{"formula": "Y4MgPd(311) slab", "sg": "F-43m", "xc": "r2SCAN", "γ_surf [J/m^2]": 1.1}
{"formula": "NdSbO4 (neodymium orthoantimonate)", "sg": "C2/c", "case": "(13-1) surface plane", "xc": "r2SCAN", "γ_surf [J/m^2]": 1.2}
{"formula": "MgHg2Se3(010) slab", "sg": "Imm2", "xc": "r2SCAN+rVV10", "γ_surf [J/m^2]": 0.3}
{"formula": "HfCuGe2", "sg": "P4/nmm", "case": "(112) surface", "xc": "r2SCAN", "γ_surf [J/m^2]": 1.5}